Simulation summary

When tetragonal MnFe2AuN [P4/mmm] is calculated with r²SCAN, the plasma energy ħω_p is 3.13 eV, the √⟨v_F²⟩ is 3.87 ×10⁵ m/s, the ρ_0λ product is 23.8 ×10⁻¹⁶ Ω m², the lowest free-carrier plasma energy is 3.07 eV, the maximum Drude plasma frequency is 3.25 eV and the resistivity–mean free path product along the best axis is 23.4 ×10⁻¹⁶ Ω m². When cubic Mg3Pt2Al [Fd-3m] is calculated with r²SCAN, the plasma energy ħω_p is 4.20 eV, the √⟨v_F²⟩ is 6.11 ×10⁵ m/s and the ρ_0λ product is 18.0 ×10⁻¹⁶ Ω m². When tetragonal Mn2Co4Sn2C [I4/mmm] is calculated with r²SCAN, the plasma energy ħω_p is 2.57 eV, the √⟨v_F²⟩ is 2.42 ×10⁵ m/s, the ρ_0λ product is 20.7 ×10⁻¹⁶ Ω m², the lowest free-carrier plasma energy is 2.20 eV, the maximum Drude plasma frequency is 2.74 eV and the resistivity–mean free path product along the best axis is 19.3 ×10⁻¹⁶ Ω m². We ran r²SCAN on tetragonal ScPd2Si2 [P4/nmm] and found that its plasma energy ħω_p is 4.76 eV, its √⟨v_F²⟩ is 5.29 ×10⁵ m/s, its ρ_0λ product is 12.3 ×10⁻¹⁶ Ω m², its lowest free-carrier plasma energy is 4.52 eV, its maximum Drude plasma frequency is 4.87 eV and its resistivity–mean free path product along the best axis is 11.2 ×10⁻¹⁶ Ω m². We ran r²SCAN on trigonal V3CrGa2C2 [P3m1] and found that its plasma energy ħω_p is 1.95 eV, its √⟨v_F²⟩ is 1.73 ×10⁵ m/s, its ρ_0λ product is 25.1 ×10⁻¹⁶ Ω m², its lowest free-carrier plasma energy is 1.17 eV, its maximum Drude plasma frequency is 2.23 eV and its resistivity–mean free path product along the best axis is 19.7 ×10⁻¹⁶ Ω m². When Sr2ScPt4Sn3 [P-4m2] is calculated with r²SCAN, the plasma energy ħω_p is 3.40 eV, the √⟨v_F²⟩ is 4.67 ×10⁵ m/s, the ρ_0λ product is 21.4 ×10⁻¹⁶ Ω m², the lowest free-carrier plasma energy is 2.14 eV, the maximum Drude plasma frequency is 3.88 eV and the resistivity–mean free path product along the best axis is 16.6 ×10⁻¹⁶ Ω m². We ran r²SCAN on Y6NiAs2 [P-62m] and found that its plasma energy ħω_p is 2.22 eV, its √⟨v_F²⟩ is 3.01 ×10⁵ m/s, its ρ_0λ product is 31.2 ×10⁻¹⁶ Ω m², its lowest free-carrier plasma energy is 1.39 eV, its maximum Drude plasma frequency is 3.30 eV and its resistivity–mean free path product along the best axis is 14.4 ×10⁻¹⁶ Ω m². We ran r²SCAN on orthorhombic YAgGa2 [Pnma] and found that its plasma energy ħω_p is 1.50 eV, its √⟨v_F²⟩ is 4.34 ×10⁵ m/s, its ρ_0λ product is 104 ×10⁻¹⁶ Ω m², its lowest free-carrier plasma energy is 0.94 eV, its maximum Drude plasma frequency is 1.71 eV and its resistivity–mean free path product along the best axis is 81.5 ×10⁻¹⁶ Ω m². We ran r²SCAN on Ti3Co4In [P4/mmm] and found that its plasma energy ħω_p is 3.01 eV, its √⟨v_F²⟩ is 3.71 ×10⁵ m/s, its ρ_0λ product is 21.4 ×10⁻¹⁶ Ω m², its lowest free-carrier plasma energy is 2.57 eV, its maximum Drude plasma frequency is 3.74 eV and its resistivity–mean free path product along the best axis is 14.8 ×10⁻¹⁶ Ω m². We ran r²SCAN on tetragonal YIr2Sn2 [P4/nmm] and found that its plasma energy ħω_p is 3.69 eV, its √⟨v_F²⟩ is 4.60 ×10⁵ m/s, its ρ_0λ product is 18.2 ×10⁻¹⁶ Ω m², its lowest free-carrier plasma energy is 2.43 eV, its maximum Drude plasma frequency is 4.17 eV and its resistivity–mean free path product along the best axis is 14.4 ×10⁻¹⁶ Ω m². We ran r²SCAN on tetragonal Zr2CoIr3Si4 [P-4m2] and found that its plasma energy ħω_p is 3.71 eV, its √⟨v_F²⟩ is 4.22 ×10⁵ m/s, its ρ_0λ product is 17.1 ×10⁻¹⁶ Ω m², its lowest free-carrier plasma energy is 2.86 eV, its maximum Drude plasma frequency is 4.06 eV and its resistivity–mean free path product along the best axis is 14.8 ×10⁻¹⁶ Ω m². We ran r²SCAN on NbW [Cmmm] and found that its plasma energy ħω_p is 8.13 eV, its √⟨v_F²⟩ is 8.61 ×10⁵ m/s, its ρ_0λ product is 6.84 ×10⁻¹⁶ Ω m², its lowest free-carrier plasma energy is 8.10 eV, its maximum Drude plasma frequency is 8.18 eV and its resistivity–mean free path product along the best axis is 6.77 ×10⁻¹⁶ Ω m².